Crystal  Symmetry  Functional  Remark  Result
orthorhombic Ga4AlP2As3  Imm2  hybrid DFT (HSE06)  doubtful  extinction coefficient κ (λ = 589 nm) 0.006
orthorhombic Ni5Al7  Amm2  EAM (force field)  doubtful: it relaxed to a cell whose proportions differ from the given one's by over 8%  min. optical phonon freq. at Γ (imag. as negative) 70.53 cm⁻¹